DFT results

Q: What does r²SCAN give for Sr2Si2O5(OH)2·H2O [Fdd2]?
A: The one-dimensional rms displacement of Sr atoms at 298 K is 0.088 Å, the one-dimensional rms displacement of H atoms at 298 K is 0.152 Å, the one-dimensional rms displacement of Si atoms at 298 K is 0.078 Å and the one-dimensional rms displacement of O atoms at 298 K is 0.104 Å.

Task: estimate the r²SCAN result for cadmium orthosilicate [Fddd].
Answer: one-dimensional rms displacement of Cd atoms at 298 K 0.087 Å, one-dimensional rms displacement of Si atoms at 298 K 0.071 Å and one-dimensional rms displacement of O atoms at 298 K 0.091 Å

Task: estimate the r²SCAN result for AlIn2P3 [I-4m2].
Answer: one-dimensional rms displacement of In atoms at 298 K 0.095 Å, one-dimensional rms displacement of Al atoms at 298 K 0.089 Å and one-dimensional rms displacement of P atoms at 298 K 0.088 Å

Q: What does r2SCAN+rVV10 give for cesium hydrosulfide [I4/m]?
A: The one-dimensional rms displacement of Cs atoms at 298 K is 0.155 Å, the one-dimensional rms displacement of H atoms at 298 K is 0.212 Å and the one-dimensional rms displacement of S atoms at 298 K is 0.153 Å.